| crystal | symmetry | method | small-sphere absorption in water over the 400–700 nm range [μm²/μm³] | small-sphere absorption in water over the 700–1350 nm range [μm²/μm³] |
|---|---|---|---|---|
| tetragonal PdCaAs | I41md, no. 109 | r²SCAN | 22 | 12 |